Compound  Symmetry  System  Method  Remark  Result
solid Hf(C5Me5)(BH4)3  -  molecular crystal, space group P-1, 2 formula units per primitive cell, hypothetical packing copied from the Zr analogue  rev-vdW-DF2  -  mean Hf–C bond distance 2.492 Å; mean Hf–B bond distance 2.336 Å; shortest intermolecular B···H distance 2.87 Å; closest approach of hydrogen atoms in different molecules 2.17 Å; shortest intermolecular C···H distance 2.90 Å
InGaZnO4 in a low-density amorphous state at 5.24 g/cm³  -  O atom (bonded to 2 Ga and 1 Zn; 3.32 Å from the defect) at an O vacancy (charge +2; the missing O was bonded to 2 In and 1 Zn; nearest metals In at 2.0 Å, In at 2.1 Å, Zn at 2.3 Å, Ga at 3.1 Å and Zn at 3.2 Å)  HSE06 on r2SCAN geometries  such values missed their lab check; a learned potential made the glass; includes a lasting rearrangement of the glass  ¹⁷O quadrupolar coupling constant C_Q 5.06 MHz
Si-terminated NiSi2(111) with an adlayer of CH3  -  1.15 nm² cell  RPBE//rev-vdW-DF2  not checked against measurements; may be far too high, as forms that rebuild the surface were set aside  average chemisorption or physisorption energy per adsorbate at 10.4 per nm², negative if bound -1.35 eV
a-SiO2 slab with 4.1 surface OH per nm²  -  reaction O-[C5H15N2Si]* + Ru(EtCp)2 → O-Ru(EtCp)* + [C5H15N2Si]EtCp (Ru(EtCp)2 = bis(ethylcyclopentadienyl)ruthenium) at a full inhibitor layer of tris(dimethylamino)(methyl)silane (bound by SiMe(NMe2)3 + H* → SiC5H15N2* + C2H7N; 1.4 per nm²), 1.45 nm² cell, gas at 10 Pa  transition-state theory on ωB97M-V//r2SCAN+rVV10  not checked against measurements; from a constrained structure, not a true saddle; one patch of a glass that a learned potential made; the slab has a lower form; with estimated vibrations  log10(k/s⁻¹) from the adsorbed state at 250 °C -37.8
4H-SiC  -  silicon divacancy (VSi–VSi), on the quasi-cubic site of Si and the quasi-cubic site of Si, net spin 2 μB at charge 0 and 3 μB at charge -1  HISS  the same atoms are lower as another defect; the spin is unsure; may be a broken-symmetry spin state; such values missed their lab check  emission linewidth at 0 K for electron capture by the 0 charge state 0.38 eV; PL FWHM (0 K, hole capture, initial charge -1) 0.41 eV
a-HfO2 slab with 6.7 surface OH per nm²  -  reaction OH* + aniline → NHPh* + H2O, 1.19 nm² cell  r2SCAN+rVV10  one patch of a glass that a learned potential made  Bader charge of the reacting Hf atom at the transition state 2.72 e; Bader charge of the reacting O atom at the transition state -1.26 e; Bader charge of the reacting N atom at the transition state -1.33 e; Bader charge of the reacting H atom at the transition state 0.59 e
Si  Fd-3m  B_Si at the (111) intrinsic stacking fault, charge 0, with its carrier, as in a heavily doped crystal, relative to its site in the bulk  PBEsol on rescaled r2SCAN geometries (VASP)  not checked against measurements; may be wrong, to judge by measurements  relative energy of the site with local hexagonal stacking at a distance of 0.4 Å from the middle of the fault -0.007 eV; relative energy of the site with local hexagonal stacking at a distance of 2.8 Å from the middle of the fault -0.004 eV; E_seg (cubic stacking, 3.6 Å from the fault midplane) -0.033 eV
reactant complex of the gas-phase reaction HfCpCl3 + cyclo[NHSiH2NHSiH2] → Hf(cyclo[NSiH2NHSiH2])Cl3 + CpH  -  singlet; second reactant: a molecular model of a silazane ring of two Si; surface modeled: silicon nitride  ωB97X-D3(BJ)  a structure keeps a stray imaginary mode  ΔS with respect to the free reactants at 298 K and 1 bar -186.9 J/(mol K)
W(CH3)6* dissociation to W(CH2)(CH3)5* + H* at the (110) surface of tungsten  -  -  r2SCAN+rVV10//rev-vdW-DF2  the same calculation in rev-vdW-DF2 missed its lab check; a reactant or product has no intact minimum  Ea from the adsorbed reactant 0.43 eV; apparent activation energy relative to the gas-phase reactant -0.62 eV
detachment of acac from SiH in SiHOC(CH3)(CHC(CH3)(O))* on Rh(111), with both fragments remaining adsorbed  -  acac: acetylacetonate  r2SCAN+rVV10//rev-vdW-DF2  not checked against measurements; the slab's lower magnetic state isn't used  ΔrE for separately adsorbed species 0.32 eV
the reaction Ir(EtCp)(cod)* → Ir(cod)* + (EtCp)* on Ir(111) precovered with 1.2 (EtCp) per nm²  -  1.61 nm² cell, cod: 1,5-cyclooctadiene  harmonic transition-state theory on r2SCAN+rVV10//rev-vdW-DF2  the same calculation in rev-vdW-DF2 missed its lab check on clean surfaces' barriers; the barrier may be too high, as the path starts above the reactants' lowest state; any barrier to entering the layer is left out; the saddle is mainly another motion than the bond's breaking; may be too fast, as any rise to the separated fragments isn't counted  decadic logarithm of the reactive sticking coefficient at 300 °C in the absence of blocking by the layer -2.2
monoclinic HfO2(001) on amorphous SiO2  -  Si atom (bonded to 1 H at 1.44 Å and 3 O at 1.61 to 1.64 Å; bonded to the added H; 1.5 Å into the amorphous SiO2 from the interface) at interstitial H (charge -1; 1.3 Å into the amorphous SiO2 from the interface) in a stack  PBEsol ΔSCF on HSE06 geometries  atoms' shifts narrowly missed their lab check; one small model of the interface; the frozen core made Si's shifts 12% too large in test molecules  Si 2p BE shift (reference: mean peak position inside the amorphous SiO2, defect absent) -1.82 eV; initial-state contribution to the Si 2p core-level shift relative to the mean line position inside defect-free amorphous SiO2 -1.34 eV; Si 2p final-state shift, referenced to the mean peak position in the interior of the pristine amorphous SiO2 -0.48 eV
argutite (GeO2)  -  interstitial aluminum (Al_i), in the lowest form on its migration path  r2SCAN  not checked against measurements  lowest principal value of the force dipole tensor at defect charge q = +3, Fermi level at the top of the valence band (positive when it dilates the crystal) 9.0 eV; middle eigenvalue of the elastic dipole tensor, charge state +3, EF at the valence band maximum (positive for lattice expansion) 19.4 eV; maximum principal elastic dipole, charge +3, EF − E_VBM = 0 (positive for expansion) 35.1 eV
Σ25 (430)/[001] symmetric tilt boundary in fcc copper  -  -  r2SCAN  may depend on the cell's size  largest interstitial site radius, taken to the nearest atomic centre rather than the atom's surface 2.05 Å
Ni5Al3  Cmmm  with the a axis shorter than b  r2SCAN with spin–orbit coupling  not checked against measurements  areal ballistic conductance for transport normal to the (111) plane 0.618 ×10¹⁵ S/m²; ballistic conductance per area, mean over all planes 0.596 ×10¹⁵ S/m²
wurtzite GaN  P63mc  gold substituting for gallium (AuGa), net spin 2 μB at charge 0 and 1 μB at charge -1  HSE06  such values missed their lab check  emission linewidth at 0 K for electron capture by the 0 charge state 0.32 eV; PL FWHM (0 K, hole capture, initial charge -1) 0.31 eV
gas-phase reaction GeCl3(OtBu) → GeCl2(OtBu) + Cl  -  -  PBE0-D3(BJ)  -  bond dissociation enthalpy, ΔH_298 370.3 kJ mol⁻¹; reaction entropy ΔSr (298 K, 1 bar) 145 J/(mol K)
layered hexagonal AlN alloyed with Sc (41.7% of the cation sublattice), flat layers imposed  -  clamped to the wurtzite phase's (0001) plane at +1% biaxial strain, one quasi-random Al28Sc20N48 cell  r2SCAN+rVV10  not checked against measurements  energy relative to the wurtzite film 113.5 meV per formula unit
β-Si3N4 (0001) facet functionalized with NH2 at 6.0/nm² and NH at 6.0/nm²  -  Cl atom (in Cl4H5HfN3Ta; bonded to Ta; Cl-Ta 2.40 Å) of the adsorbed product of the step Hf-N-H* + TaCl5 → Hf-N-TaCl4* + HCl (earlier: HfCl4 binds at N-H and loses Cl as HCl, then NH3 replaces the grafted group's Cl with NH2, releasing HCl (three times)), coverage 0.67 per nm²  PBEsol ΔSCF on r2SCAN+rVV10 geometries  its lab check passed, but had no case like this; the product may have lower forms  Cl 2p3/2 core-level binding energy (CLBE, from the surface's pre-adsorption vacuum level, aligned to one measured peak) 201.30 eV
alpha-Al2O3  -  yttrium-hydrogen pair (Y_Al–H_i), charge -1, C3 symmetry, atom: the defect's H, with 1 Al and 1 Y as neighbours  r2SCAN  -  highest single-atom vibrational wavenumber with all other atoms frozen 2455 cm-1; Einstein wavenumber along the intermediate principal axis (all other atoms fixed) 1163 cm-1; single-atom vibrational frequency in the softest direction with all other atoms frozen 1162 cm-1
reaction GaCl2(OH2)(g) → GaCl(OH2)(g) + Cl(g)  -  -  CCSD(T)//ωB97X-D3(BJ)  not checked against measurements  dissociation energy at 0 K 2.27 eV
isolated ZrO2(111) slab of 5 cation planes built from the cubic P-43m phase  -  with 4 H2O taken up on each face per 45 Å² cell  r2SCAN+rVV10  not checked against measurements; the film left that phase as it relaxed, and what it became depends on the search; some molecules are loosely bound and turn easily; sensitive to the arrangement of H  average bond length d of OH with 3 cation neighbors on the lower-vacuum-level side 2.36 Å; average Bader charge q(OH) at sites with 3 nearest-neighbour cations on the face of lower vacuum level -0.72 e; average bond length d of H2O with 1 cation neighbor on the lower-vacuum-level side 2.45 Å; average Bader charge of H2O bonded to 1 cation on the surface with the lower vacuum level -0.02 e
SiClOCH(CH2N(CH3)2)(CH3) adsorbed on Ni/Si-terminated NiSi(010) (axes b < a < c)  -  -  optB88-vdW//rev-vdW-DF2  the same calculation in rev-vdW-DF2 missed its lab check; some starts fell apart, so it may be short-lived  formation energy (against CH4(g), NH3(g), H2O(g), SiH4(g), HCl(g) and H2(g)) 0.83 eV
gas-phase electron-impact dissociative ionization e + ZrOBr2 → ZrBr2⁺ + O + 2e  -  -  B2GP-PLYP-D3(BJ)//ωB97X-D3(BJ)  not checked against measurements  thermochemical threshold Eth(0 K) 14.83 eV